Formula	Space group	Functional	Calculated smallest direct band-gap energy E$_{g}$,dir [eV]	Calculated band-gap energy (incl. SOC) [eV]	Calculated spin-orbit-corrected direct band-gap energy [eV]
Fr4AgBr3	Cmmm	HSE06 hybrid DFT	2.64	2.31	2.60